1. gaseous GeCl3(NH2), name: aminotrichlorogermane: binary-encounter-Bethe (BEB) theory on Hartree-Fock orbitals with an ωB97M-V threshold (remark: not checked against measurements) electron collisional ionisation rate coefficient in a Maxwellian plasma with kT_e = 2 eV 1.8e-16 m³/s, electron collisional ionisation rate coefficient in a Maxwellian plasma with kT_e = 3 eV 2e-15 m³/s, electron collisional ionisation rate coefficient in a Maxwellian plasma with kT_e = 5 eV 1.6e-14 m³/s, electron collisional ionisation rate coefficient in a Maxwellian plasma with kT_e = 10 eV 9.1e-14 m³/s
2. gaseous AlCl(NHtBu), name: (tert-butylamido)chloroaluminium: binary-encounter-Bethe (BEB) theory on Hartree-Fock orbitals with an ωB97M-V threshold (remark: not checked against measurements) electron collisional ionisation rate coefficient in a Maxwellian plasma with kT_e = 2 eV 6.1e-16 m³/s, electron collisional ionisation rate coefficient in a Maxwellian plasma with kT_e = 3 eV 4.2e-15 m³/s, electron collisional ionisation rate coefficient in a Maxwellian plasma with kT_e = 5 eV 2.5e-14 m³/s, electron collisional ionisation rate coefficient in a Maxwellian plasma with kT_e = 10 eV 1.3e-13 m³/s
3. gaseous BH(NHMe)2, name: bis(methylamino)borane: binary-encounter-Bethe (BEB) theory on Hartree-Fock orbitals with an ωB97M-V threshold (remark: not checked against measurements) electron collisional ionisation rate coefficient in a Maxwellian plasma with kT_e = 2 eV 3.5e-16 m³/s, electron collisional ionisation rate coefficient in a Maxwellian plasma with kT_e = 3 eV 2.5e-15 m³/s, electron collisional ionisation rate coefficient in a Maxwellian plasma with kT_e = 5 eV 1.5e-14 m³/s, electron collisional ionisation rate coefficient in a Maxwellian plasma with kT_e = 10 eV 8.2e-14 m³/s
4. gaseous Al(OAc)3, name: tris(acetato)aluminium: binary-encounter-Bethe (BEB) theory on Hartree-Fock orbitals with an ωB97M-V threshold (remark: not checked against measurements) electron collisional ionisation rate coefficient in a Maxwellian plasma with kT_e = 2 eV 1.6e-16 m³/s, electron collisional ionisation rate coefficient in a Maxwellian plasma with kT_e = 3 eV 1.9e-15 m³/s, electron collisional ionisation rate coefficient in a Maxwellian plasma with kT_e = 5 eV 1.7e-14 m³/s, electron collisional ionisation rate coefficient in a Maxwellian plasma with kT_e = 10 eV 1.1e-13 m³/s
5. gaseous Fe(C4H6), name: (butadiene)iron: binary-encounter-Bethe (BEB) theory on Hartree-Fock orbitals with an ωB97M-V threshold (remark: not checked against measurements; its ionization threshold is unsure; Hartree-Fock's electronic state may differ from DFT's) electron collisional ionisation rate coefficient in a Maxwellian plasma with kT_e = 2 eV 1.2e-15 m³/s, electron collisional ionisation rate coefficient in a Maxwellian plasma with kT_e = 3 eV 5.9e-15 m³/s, electron collisional ionisation rate coefficient in a Maxwellian plasma with kT_e = 5 eV 2.6e-14 m³/s, electron collisional ionisation rate coefficient in a Maxwellian plasma with kT_e = 10 eV 1.1e-13 m³/s
6. gaseous Ga(allyl), name: (allyl)gallium: binary-encounter-Bethe (BEB) theory on Hartree-Fock orbitals with an ωB97M-V threshold (remark: not checked against measurements) electron collisional ionisation rate coefficient in a Maxwellian plasma with kT_e = 2 eV 8.7e-16 m³/s, electron collisional ionisation rate coefficient in a Maxwellian plasma with kT_e = 3 eV 4.8e-15 m³/s, electron collisional ionisation rate coefficient in a Maxwellian plasma with kT_e = 5 eV 2.3e-14 m³/s, electron collisional ionisation rate coefficient in a Maxwellian plasma with kT_e = 10 eV 9.3e-14 m³/s
7. gaseous SiMe(OMe)2, name: dimethoxo(methyl)silicon: binary-encounter-Bethe (BEB) theory on Hartree-Fock orbitals with an ωB97M-V threshold (remark: not checked against measurements) electron collisional ionisation rate coefficient in a Maxwellian plasma with kT_e = 2 eV 5.1e-16 m³/s, electron collisional ionisation rate coefficient in a Maxwellian plasma with kT_e = 3 eV 3e-15 m³/s, electron collisional ionisation rate coefficient in a Maxwellian plasma with kT_e = 5 eV 1.7e-14 m³/s, electron collisional ionisation rate coefficient in a Maxwellian plasma with kT_e = 10 eV 9.1e-14 m³/s
8. gaseous H2O2, name: hydrogen peroxide: binary-encounter-Bethe (BEB) theory on Hartree-Fock orbitals with an ωB97M-V threshold (remark: not checked against measurements) electron collisional ionisation rate coefficient in a Maxwellian plasma with kT_e = 2 eV 3.2e-17 m³/s, electron collisional ionisation rate coefficient in a Maxwellian plasma with kT_e = 3 eV 3.5e-16 m³/s, electron collisional ionisation rate coefficient in a Maxwellian plasma with kT_e = 5 eV 2.9e-15 m³/s, electron collisional ionisation rate coefficient in a Maxwellian plasma with kT_e = 10 eV 1.9e-14 m³/s
9. gaseous SnH2(SiH3), name: dihydrido(silyl)tin: binary-encounter-Bethe (BEB) theory on Hartree-Fock orbitals with an ωB97M-V threshold (remark: not checked against measurements) electron collisional ionisation rate coefficient in a Maxwellian plasma with kT_e = 2 eV 6.2e-16 m³/s, electron collisional ionisation rate coefficient in a Maxwellian plasma with kT_e = 3 eV 3.8e-15 m³/s, electron collisional ionisation rate coefficient in a Maxwellian plasma with kT_e = 5 eV 2e-14 m³/s, electron collisional ionisation rate coefficient in a Maxwellian plasma with kT_e = 10 eV 8.7e-14 m³/s
10. gaseous BiF2, name: bismuth difluoride: binary-encounter-Bethe (BEB) theory on Hartree-Fock orbitals with an ωB97M-V threshold (remark: not checked against measurements) electron collisional ionisation rate coefficient in a Maxwellian plasma with kT_e = 2 eV 1.8e-16 m³/s, electron collisional ionisation rate coefficient in a Maxwellian plasma with kT_e = 3 eV 1.2e-15 m³/s, electron collisional ionisation rate coefficient in a Maxwellian plasma with kT_e = 5 eV 6.9e-15 m³/s, electron collisional ionisation rate coefficient in a Maxwellian plasma with kT_e = 10 eV 3.5e-14 m³/s
11. gaseous CuO2, name: copper dioxide: binary-encounter-Bethe (BEB) theory on Hartree-Fock orbitals with an ωB97M-V threshold (remark: not checked against measurements; its ionization threshold is unsure; Hartree-Fock's electronic state may differ from DFT's; a ground state's spin is unsure) electron collisional ionisation rate coefficient in a Maxwellian plasma with kT_e = 2 eV 6e-17 m³/s, electron collisional ionisation rate coefficient in a Maxwellian plasma with kT_e = 3 eV 5.9e-16 m³/s, electron collisional ionisation rate coefficient in a Maxwellian plasma with kT_e = 5 eV 4.6e-15 m³/s, electron collisional ionisation rate coefficient in a Maxwellian plasma with kT_e = 10 eV 2.8e-14 m³/s
12. gaseous BF2Cl, name: chlorodifluoroborane: binary-encounter-Bethe (BEB) theory on Hartree-Fock orbitals with an ωB97M-V threshold (remark: not checked against measurements) electron collisional ionisation rate coefficient in a Maxwellian plasma with kT_e = 2 eV 3.4e-17 m³/s, electron collisional ionisation rate coefficient in a Maxwellian plasma with kT_e = 3 eV 4.4e-16 m³/s, electron collisional ionisation rate coefficient in a Maxwellian plasma with kT_e = 5 eV 4.2e-15 m³/s, electron collisional ionisation rate coefficient in a Maxwellian plasma with kT_e = 10 eV 2.9e-14 m³/s
13. gaseous S(OMe)2, name: dimethoxosulfur: binary-encounter-Bethe (BEB) theory on Hartree-Fock orbitals with an ωB97M-V threshold (remark: not checked against measurements) electron collisional ionisation rate coefficient in a Maxwellian plasma with kT_e = 2 eV 3.2e-16 m³/s, electron collisional ionisation rate coefficient in a Maxwellian plasma with kT_e = 3 eV 2.2e-15 m³/s, electron collisional ionisation rate coefficient in a Maxwellian plasma with kT_e = 5 eV 1.4e-14 m³/s, electron collisional ionisation rate coefficient in a Maxwellian plasma with kT_e = 10 eV 7.3e-14 m³/s
14. gaseous GaBr3(OMe2), name: tribromo(dimethyl ether)gallium: binary-encounter-Bethe (BEB) theory on Hartree-Fock orbitals with an ωB97M-V threshold (remark: not checked against measurements) electron collisional ionisation rate coefficient in a Maxwellian plasma with kT_e = 2 eV 5.2e-16 m³/s, electron collisional ionisation rate coefficient in a Maxwellian plasma with kT_e = 3 eV 4.5e-15 m³/s, electron collisional ionisation rate coefficient in a Maxwellian plasma with kT_e = 5 eV 3e-14 m³/s, electron collisional ionisation rate coefficient in a Maxwellian plasma with kT_e = 10 eV 1.5e-13 m³/s
15. gaseous NbF5(NH3), name: amminepentafluoroniobium: binary-encounter-Bethe (BEB) theory on Hartree-Fock orbitals with an ωB97M-V threshold (remark: not checked against measurements; Hartree-Fock's electronic state may differ from DFT's) electron collisional ionisation rate coefficient in a Maxwellian plasma with kT_e = 2 eV 1.8e-17 m³/s, electron collisional ionisation rate coefficient in a Maxwellian plasma with kT_e = 3 eV 3.2e-16 m³/s, electron collisional ionisation rate coefficient in a Maxwellian plasma with kT_e = 5 eV 4.2e-15 m³/s, electron collisional ionisation rate coefficient in a Maxwellian plasma with kT_e = 10 eV 3.8e-14 m³/s
16. gaseous LuI2, name: lutetium diiodide: binary-encounter-Bethe (BEB) theory on Hartree-Fock orbitals with an ωB97M-V threshold (remark: not checked against measurements; Hartree-Fock's electronic state may differ from DFT's) electron collisional ionisation rate coefficient in a Maxwellian plasma with kT_e = 2 eV 1.2e-15 m³/s, electron collisional ionisation rate coefficient in a Maxwellian plasma with kT_e = 3 eV 7.2e-15 m³/s, electron collisional ionisation rate coefficient in a Maxwellian plasma with kT_e = 5 eV 3.6e-14 m³/s, electron collisional ionisation rate coefficient in a Maxwellian plasma with kT_e = 10 eV 1.4e-13 m³/s